compound & space group & system & functional & result \\
\hline
Ge$_3$C & P3m1 & +0.8% biaxial strain in the (0001) plane & r²SCAN & average volume per atom 17 A^3/atom \\
Al3P2As & P-3m1 & +3% biaxial strain in the (0001) plane & GFN1-xTB (tight binding) & energy relative to the unstrained structure 11.66 meV per atom; ⟨σ$_∥$⟩ (tension positive) 3.736 GPa \\
InSrH$_3$ & Pm$\bar{3}$m & - & SCAN & electronic density of states near the Fermi level (within about 0.2 eV) 0.319 states/eV per atom \\
Cd5S4Se & Cm & +2% biaxial strain in the (010) plane & GGA-PBEsol & hole effective mass (harmonic mean over directions) 0.240 m0; energy relative to the unstrained structure 5.105 meV per atom; ⟨σ$_∥$⟩ (tension positive) 1.761 GPa \\
AlB$_5$N$_6$ & R32 & +0.8% uniaxial strain along [11-20] & MACE-MPA-0+D3(BJ) (machine-learned potential) & energy relative to the unstrained structure 0.997 meV per atom; uniaxial stress (tension positive) 4.289 GPa \\
ordered HgS$_{0.875}$Se$_{0.125}$ & P3m1 & - & Stillinger-Weber (force field) & lowest zone-center optical phonon frequency (negative if imaginary) 19.65 cm⁻¹ \\
rutile SnO$_2$ & P4$_2$/mnm & +2.4% biaxial strain in the (110) plane, other dimensions held & LAK & energy relative to the unstrained structure 22.73 meV per atom; ⟨σ$_∥$⟩ (tension positive) 12.23 GPa \\
tetragonal CeRu2Si2 & I4/mmm, No. 139 & - & PET-OMat-S (machine-learned potential) & lowest zone-center optical phonon frequency (negative if imaginary) 106.5 cm⁻¹ \\
Ti2MoWCN & Imm2 & +1.5% biaxial strain in the (001) plane & GGA-PBE & average volume per atom 13 A^3/atom \\
CuHfTiBi$_3$ & Pmm2 & +2.25% shear strain between [001] and [100] & GGA-PBEsol & mean distance to the closest neighbouring atom 2.878 Å; shortest center-to-vertex distance in the Ti coordination polyhedron 2.870 Å; longest Ti bond length in the first coordination shell 3.024 Å \\
PbSnSSe & R3m & - & GGA-PBE & unit-cell edge length a 4.265 Å; cell parameter along the c axis 21.00 Å; ρ$_{calc}$ 6.579 g/cm^3; mean distance to the closest neighbouring atom 2.957 Å; shortest center-to-vertex distance in the S coordination polyhedron 2.944 Å; longest S bond length in the first coordination shell 3.016 Å \\
ordered Hf$_{0.25}$Zr$_{0.25}$Ti$_{0.5}$O$_2$ & Pm & +1.5% shear strain between [001] and [010] & GGA-PBEsol & energy relative to the unstrained structure 0.504 meV per atom; shear stress 0.554 GPa \\